Simulation summary

| compound | method | result |
|---|---|---|
| a Σ27(552) grain boundary in Mo with S in hole 1 and S for its roomy atom | PET-MAD (a learned potential) | segregation energy per defect -1.49 eV; grain boundary energy 0.67 J m⁻²; grain-boundary free volume 1.03 Å |
| Σ5(310) GB in Cu with interstitial S at site 1 | r2SCAN (VASP, on a learned potential's structure, coarse mesh) | segregation energy per defect -0.716 eV; grain boundary energy 0.402 J m⁻² |
| Ru(20-23) GB with one S_Ru at the expanded site and another at the compressed site | PET-MAD (a learned potential) | segregation energy per defect -1.17 eV; grain boundary energy 0.277 J m⁻²; grain-boundary free volume 1.04 Å |